amorphous HfO₂ with 6.7×10¹⁴ OH/cm², tetrakis(dimethylamido)hafnium adsorbed on a full inhibitor layer of imidazole (bound by imidazole + OH* → C3H3N2* + H2O; 3.3 per nm²), less one molecule per cell,, 1.19 nm² periodic slab model by r2SCAN+rVV10 (remark: a better pose may have been missed; one patch of a glass that a learned potential made) -> minimum H(molecule)–Hf(surface) distance 2.62 Å, vertical distance of the precursor's Hf above the undisturbed layer's highest heavy atom -0.1 Å, adsorbate net charge from Bader analysis 0.00 e
SiO₂ (amorphous, dried, strained exposed Si, 1.4 free OH/nm²), reaction O-H* + RuCp2 → O-Ru(C5H5)* + CpH (RuCp2 = bis(cyclopentadienyl)ruthenium), cell footprint 1.45 nm², gas pressure set to 10 Pa by transition-state theory on HSE06-D3(BJ)//r2SCAN+rVV10 (remark: r2SCAN+rVV10 missed its lab check on sticking probabilities; one patch of a glass that a learned potential made; the slab has a lower form) -> lg(r_net / s⁻¹) per site, competing pathways excluded, T = 150 °C -18.9, lg(r_net / s⁻¹) per site, competing pathways excluded, T = 250 °C -14.3, lg(r_net / s⁻¹) per site, competing pathways excluded, T = 350 °C -11.4, lg(r_net / s⁻¹) per site, competing pathways excluded, T = 450 °C -9.5
bare TiN(100), trihydrido(trimethylamine)aluminium adsorbed on a full inhibitor layer of butanethiol (bound by BuSH → C4H9S* + ½ H2; 5.6 per nm²), less one molecule per cell,, 1.78 nm² cell by r2SCAN+rVV10 (remark: its electronic state is in doubt; the adsorbed precursor has a lower state, perhaps behind a barrier; the reference layer relaxed to a lower form) -> shortest Al–H distance between the molecule and an inhibitor (Al in the molecule, H in the inhibitor) 2.76 Å, vertical distance of the precursor's Al above the undisturbed layer's highest heavy atom 1.6 Å, adsorbate net charge from Bader analysis 0.03 e
W (110), bare, reaction [C4H9S]* + Mo(C6H6)2 → [C4H9S]Mo(C6H6)* + C6H6 at a full inhibitor layer of butanethiol (bound by BuSH → C4H9S* + ½ H2; 6.1 per nm²), less one molecule per cell,, 1.48 nm² periodic slab model by optB88-vdW//r2SCAN+rVV10 (remark: not checked against measurements; a spectator ligand has slipped on or left its metal; a structure isn't fully relaxed; the reference layer relaxed to a lower form) -> reaction energy from the separated reactants to the adsorbed products 0.57 eV
bare Ru(0001), reaction [C4H9S]* + Al(iBu)3 → iBu* + [C4H9S]Al(iBu)2 (Al(iBu)3 = triisobutylaluminium) at a full inhibitor layer of butanethiol (bound by BuSH → C4H9S* + ½ H2; 5.7 per nm²), less one molecule per cell,, 1.57 nm² cell by r2SCAN+rVV10 (remark: not checked against measurements; a higher saddle may lie on the way; an inhibitor lifts off the surface, over an unknown barrier; an unconfirmed saddle) -> TS energy relative to separated reactants 1.33 eV, activation energy E_a referenced to the adsorbed state 2.12 eV